Computed values

bare CoSi2(111) slab whose topmost trilayer is Si–Co–Si, surface Co atom (bonded to 7 Si, and to In of the adsorbate; 0.6 Å below the adsorbate-free surface's top heavy atom) beside intact adsorbed InMe3, areal coverage of 0.91 per square nanometer by RPBE ΔSCF on r2SCAN+rVV10 geometries (remark: its lab check passed, but had no case like this; at best metastable, as a reacted form is lower) -> core-level Co 2p3/2 binding-energy shift (relative to the substrate's own line) -0.25 eV
bare (0001)-oriented cobalt surface, surface Co atom (bonded to 9 Co, and to N of the adsorbate; 0.2 Å above the adsorbate-free surface's top heavy atom) beside intact adsorbed HNMe2, areal coverage of 1.19 per square nanometer by RPBE ΔSCF on r2SCAN+rVV10 geometries (remark: its lab check passed, but had no case like this; about the mean of a spin-split line) -> core-level Co 2p3/2 binding-energy shift (relative to the substrate's own line) -0.11 eV